First-principles data

Compound & Space group & Method & Result \\
\hline
Nb8Zn & I4/mmm & DFT-r2SCAN & Nb 4d orbital occupancy per atom 4.3; Nb 4d-band center vs. E_F (occupied states) -1.78 eV; Zn 3d orbital occupancy per atom 9.9; Zn 3d-band center vs. E_F (occupied states) -7.19 eV \\
Tl4Au6S5 & P31m & r2SCAN+rVV10 & Tl 6s orbital occupancy per atom 1.9; mean energy of the filled thallium 6s states measured from the valence band edge -4.57 eV; Tl 6p orbital occupancy per atom 1.1; Au 5d orbital occupancy per atom 9.5; mean energy of the filled gold 5d states measured from the valence band edge -3.56 eV; S 3p orbital occupancy per atom 4.6 \\
W2NI8 & P-1 & r2SCAN+U+rVV10 & W 5d orbital occupancy per atom 4.2; W 5d-band center vs. E_F (occupied states) -3.22 eV; N 2p orbital occupancy per atom 3.7; N 2p-band center vs. E_F (occupied states) -4.40 eV; I 5p orbital occupancy per atom 5.1; I 5p-band center vs. E_F (occupied states) -2.04 eV \\
PbPaVO5 & C2/c & DFT-r2SCAN & Pb 6s orbital occupancy per atom 1.9; mean energy of the filled lead 6s states measured from the valence band edge -8.13 eV; Pb 6p orbital occupancy per atom 0.8; mean energy of the filled lead 6p states measured from the valence band edge -5.54 eV; Pa 6d orbital occupancy per atom 1.6; mean energy of the filled protactinium 6d states measured from the valence band edge -5.90 eV \\
Mg2FePd9 & P4/mmm & DFT-r2SCAN & Fe 3d orbital occupancy per atom 6.3; Fe 3d-band center vs. E_F (occupied states) -3.97 eV; Pd 4d orbital occupancy per atom 9.4; Pd 4d-band center vs. E_F (occupied states) -2.68 eV \\
C4H15N9O12 & P-1 & r2SCAN+rVV10 & C 2p orbital occupancy per atom 2.5; mean energy of the filled carbon 2p states measured from the valence band edge -5.53 eV; H 1s orbital occupancy per atom 0.5; mean energy of the filled hydrogen 1s states measured from the valence band edge -7.70 eV; O 2p orbital occupancy per atom 4.5; mean energy of the filled oxygen 2p states measured from the valence band edge -3.81 eV \\
Sr3Rh2Zn2 & Pbcm & DFT-r2SCAN & Rh 4d orbital occupancy per atom 9.0; Rh 4d-band center vs. E_F (occupied states) -1.75 eV; Zn 3d orbital occupancy per atom 10; Zn 3d-band center vs. E_F (occupied states) -7.13 eV \\
RhIrTaO6 & P42nm & DFT-r2SCAN & Rh 4d orbital occupancy per atom 7.2; Rh 4d-band center vs. E_F (occupied states) -2.92 eV; Ir 5d orbital occupancy per atom 6.7; Ir 5d-band center vs. E_F (occupied states) -3.53 eV; Ta 5d orbital occupancy per atom 2.3; Ta 5d-band center vs. E_F (occupied states) -5.64 eV \\
Y2PdPt4Ga3 & P-4m2 & DFT-r2SCAN & Ga 4s orbital occupancy per atom 1.2; Ga 4s-band center vs. E_F (occupied states) -7.15 eV; Ga 4p orbital occupancy per atom 2.3; Ga 4p-band center vs. E_F (occupied states) -3.69 eV \\
ScTa2(P2O7)3 & P2_1/c & DFT-r2SCAN & O 2p orbital occupancy per atom 4.7; O 2p-band center vs. E_F (occupied states) -6.98 eV \\
MgTi5Co4 & P4/mmm & DFT-r2SCAN & Ti 3d orbital occupancy per atom 3.0; Ti 3d-band center vs. E_F (occupied states) -2.05 eV; Co 3d orbital occupancy per atom 7.8; Co 3d-band center vs. E_F (occupied states) -2.63 eV \\
YPd4AuAl2 & I4/mmm & DFT-r2SCAN & Al 3p orbital occupancy per atom 2.2; Al 3p-band center vs. E_F (occupied states) -4.21 eV \\
K2Ga4O7 & P-31m & DFT-r2SCAN & O 2p orbital occupancy per atom 5.0; mean energy of the filled oxygen 2p states measured from the valence band edge -1.74 eV \\
Ba2PtAu6Zn & C2/m & DFT-r2SCAN & Zn 3d orbital occupancy per atom 10; Zn 3d-band center vs. E_F (occupied states) -7.63 eV \\
Zr2Ni9Sb & P4/mmm & DFT-r2SCAN & Zr 4d orbital occupancy per atom 3.2; Zr 4d-band center vs. E_F (occupied states) -3.39 eV; Ni 3d orbital occupancy per atom 8.9; Ni 3d-band center vs. E_F (occupied states) -2.22 eV; Sb 5s orbital occupancy per atom 1.6; Sb 5s-band center vs. E_F (occupied states) -11.12 eV \\
NaScIn2I6 & R3 & r2SCAN+rVV10 & Sc 3d orbital occupancy per atom 1.6; In 5s orbital occupancy per atom 2.0; mean energy of the filled indium 5s states measured from the valence band edge -2.58 eV; In 5p orbital occupancy per atom 0.9; I 5p orbital occupancy per atom 5.4; mean energy of the filled iodine 5p states measured from the valence band edge -1.97 eV \\
Sc5PTe4 & R-3m & DFT-r2SCAN & Te 5p orbital occupancy per atom 4.7; Te 5p-band center vs. E_F (occupied states) -4.47 eV \\
KGaOS & Pmc2_1 & DFT-r2SCAN & O 2p orbital occupancy per atom 5.0; mean energy of the filled oxygen 2p states measured from the valence band edge -2.13 eV; S 3p orbital occupancy per atom 4.8; mean energy of the filled sulfur 3p states measured from the valence band edge -1.35 eV \\
FePt2Cu2 & C2/m & DFT-r2SCAN & Fe 3d orbital occupancy per atom 6.5; Fe 3d-band center vs. E_F (occupied states) -3.78 eV; Pt 5d orbital occupancy per atom 9.1; Pt 5d-band center vs. E_F (occupied states) -3.55 eV; Cu 3d orbital occupancy per atom 9.7; Cu 3d-band center vs. E_F (occupied states) -2.76 eV \\
CrTiVSe4 & Cm & DFT-r2SCAN & Se 4p orbital occupancy per atom 4.6; mean energy of the filled selenium 4p states measured from the valence band edge -3.78 eV \\
ZnZr4S8 & R-3m & DFT-r2SCAN & Zn 3d orbital occupancy per atom 10; Zn 3d-band center vs. E_F (occupied states) -7.83 eV; Zr 4d orbital occupancy per atom 2.7; S 3p orbital occupancy per atom 4.7; S 3p-band center vs. E_F (occupied states) -3.87 eV \\
Pd14InSb & P4/mmm & DFT-r2SCAN & Pd 4d orbital occupancy per atom 9.3; Pd 4d-band center vs. E_F (occupied states) -2.51 eV; In 5s orbital occupancy per atom 1.1; In 5s-band center vs. E_F (occupied states) -6.48 eV; In 5p orbital occupancy per atom 1.9; In 5p-band center vs. E_F (occupied states) -3.79 eV \\
C4H6N2O & C2/c & r2SCAN+rVV10 & C 2p orbital occupancy per atom 2.6; mean energy of the filled carbon 2p states measured from the valence band edge -5.00 eV; H 1s orbital occupancy per atom 0.6; mean energy of the filled hydrogen 1s states measured from the valence band edge -6.24 eV; O 2p orbital occupancy per atom 4.7; mean energy of the filled oxygen 2p states measured from the valence band edge -3.68 eV \\
FeRuAl2 & P2/m & DFT-r2SCAN & Fe 3d orbital occupancy per atom 6.9; Fe 3d-band center vs. E_F (occupied states) -2.38 eV; Ru 4d orbital occupancy per atom 7.7; Ru 4d-band center vs. E_F (occupied states) -2.40 eV; Al 3p orbital occupancy per atom 2.2; Al 3p-band center vs. E_F (occupied states) -3.96 eV \\
Sc4IrPd2Sn & R-3m & DFT-r2SCAN & Sn 5s orbital occupancy per atom 1.4; Sn 5s-band center vs. E_F (occupied states) -8.02 eV; Sn 5p orbital occupancy per atom 3.3; Sn 5p-band center vs. E_F (occupied states) -2.96 eV \\
YCuSnSe3 & Cmcm & DFT-r2SCAN & Se 4p orbital occupancy per atom 4.7; mean energy of the filled selenium 4p states measured from the valence band edge -2.87 eV \\
HfRh6Ga5 & Cmmm & DFT-r2SCAN & Hf 5d orbital occupancy per atom 2.8; Hf 5d-band center vs. E_F (occupied states) -3.84 eV; Rh 4d orbital occupancy per atom 8.4; Rh 4d-band center vs. E_F (occupied states) -3.16 eV; Ga 4s orbital occupancy per atom 1.0; Ga 4s-band center vs. E_F (occupied states) -8.07 eV \\
Rb2ZnNiF6 & Fm-3m & r2SCAN+U & Rb 4p orbital occupancy per atom 6.0; mean energy of the filled rubidium 4p states measured from the valence band edge -7.71 eV; Zn 3d orbital occupancy per atom 10; mean energy of the filled zinc 3d states measured from the valence band edge -3.56 eV; Ni 3d orbital occupancy per atom 8.1; mean energy of the filled nickel 3d states measured from the valence band edge -1.94 eV \\
BiCoS2 & R-3m & DFT-r2SCAN & Bi 6s orbital occupancy per atom 1.9; Bi 6s-band center vs. E_F (occupied states) -11.01 eV; Bi 6p orbital occupancy per atom 2.8; Bi 6p-band center vs. E_F (occupied states) -3.37 eV; Co 3d orbital occupancy per atom 7.6; Co 3d-band center vs. E_F (occupied states) -2.23 eV \\
C18H14N4O2 & P-1 & r2SCAN+rVV10 & N 2p orbital occupancy per atom 3.6; mean energy of the filled nitrogen 2p states measured from the valence band edge -4.81 eV \\
K2U(PO4)2 & P-3 & r2SCAN+U & K 3p orbital occupancy per atom 6.0; mean energy of the filled potassium 3p states measured from the valence band edge -12.99 eV; U 6d orbital occupancy per atom 1.4; mean energy of the filled uranium 6d states measured from the valence band edge -5.47 eV; U 5f orbital occupancy per atom 2.7; mean energy of the filled uranium 5f states measured from the valence band edge -0.85 eV \\
In15SnO24 & R-3 & DFT-r2SCAN & Sn 5p orbital occupancy per atom 0.9; Sn 5p-band center vs. E_F (occupied states) -6.62 eV; O 2p orbital occupancy per atom 4.9; O 2p-band center vs. E_F (occupied states) -5.15 eV \\